Formula  System  Method  Remark  Result
amorphous indium gallium zinc oxide with an atomic ratio of In:Ga:Zn = 2:1:1  Zn atom (bonded to 4 O; 3.34 Å from the defect) at an O vacancy (charge 0; the missing O was bonded to 1 Ga and 2 Zn; nearest metals Ga at 1.6 Å, Zn at 1.6 Å, Zn at 2.8 Å, Zn at 3.0 Å and Zn at 3.3 Å)  LAK on r²SCAN geometries  such values missed their lab check; a learned potential made the glass  C_Q (e²qQ/h) of ⁶⁷Zn 9.5 MHz
Al₂O₃/Al₀.₂₅Ga₀.₇₅N(0001) interface  O atom (bonded to 2 Al at 1.71 to 1.72 Å with an angle of 141°; 5.7 Å from the defect's centre; 1.5 Å into the amorphous Al2O3 from the interface at the N face (000-1) of Al0.25Ga0.75N) at an O vacancy (charge 0; 2.9 Å into the amorphous Al2O3 from the interface at the N face (000-1) of Al0.25Ga0.75N) in a stack  HSE06 ΔSCF  atoms' shifts narrowly missed their lab check; one small model of the interface; the glass has partly ordered  O 1s core-level shift (CLS) referenced to the same atom in the defect-free cell -0.04 eV